## Li2MgSe4Si (No. 82)
an optimally tuned hybrid (PBE-based) results
optimally tuned short-range exact-exchange fraction: 40.3 %
spatial spread of the Wannier orbital on which the hybrid functional is tuned: 2.17 Å²

## ordered Sr0.5Ca0.5SiN2 (No. 4)
an optimally tuned hybrid (PBE-based) results
optimally tuned short-range exact-exchange fraction: 24.0 %
spatial spread of the Wannier orbital on which the hybrid functional is tuned: 3.10 Å²

## Ba2ClCuO2 (No. 160)
an optimally tuned hybrid (PBE-based) results
optimally tuned short-range exact-exchange fraction: 28.8 %
spatial spread of the Wannier orbital on which the hybrid functional is tuned: 1.33 Å²

## As2O5 (No. 19)
an optimally tuned hybrid (PBE-based) results
optimally tuned short-range exact-exchange fraction: 26.5 %
spatial spread of the Wannier orbital on which the hybrid functional is tuned: 0.80 Å²

## Br6Cs2InNa (No. 225)
an optimally tuned hybrid (PBE-based) results
optimally tuned short-range exact-exchange fraction: 44.7 %
spatial spread of the Wannier orbital on which the hybrid functional is tuned: 1.93 Å²

## Cs2MgSiTe4 (No. 121)
an optimally tuned hybrid (PBE-based) results
optimally tuned short-range exact-exchange fraction: 38.3 %
spatial spread of the Wannier orbital on which the hybrid functional is tuned: 3.22 Å²

## vacancy-ordered double perovskite Br6PdRb2
an optimally tuned hybrid (PBE-based) results
optimally tuned short-range exact-exchange fraction: 37.4 %
spatial spread of the Wannier orbital on which the hybrid functional is tuned: 3.24 Å²

## defect chalcopyrite CdGa2S4 (No. 82)
an optimally tuned hybrid (PBE-based) results
optimally tuned short-range exact-exchange fraction: 29.0 %
spatial spread of the Wannier orbital on which the hybrid functional is tuned: 2.45 Å²

## KLaAlF7 (P21)
an optimally tuned hybrid (PBE-based) results
optimally tuned short-range exact-exchange fraction: 41.6 %
spatial spread of the Wannier orbital on which the hybrid functional is tuned: 0.64 Å²

## CsAuO2 (Cmcm)
an optimally tuned hybrid (PBE-based) results
optimally tuned short-range exact-exchange fraction: 20.5 %
spatial spread of the Wannier orbital on which the hybrid functional is tuned: 0.91 Å²

## Br3Y (No. 148)
an optimally tuned hybrid (PBE-based) results
optimally tuned short-range exact-exchange fraction: 47.8 %
spatial spread of the Wannier orbital on which the hybrid functional is tuned: 1.75 Å²

## AsCd3I3 (No. 8), permittivity: PBEsol
an optimally tuned hybrid (PBE-based, from PBEsol's permittivity) results
optimally tuned short-range exact-exchange fraction: 46.6 %
spatial spread of the Wannier orbital on which the hybrid functional is tuned: 2.29 Å²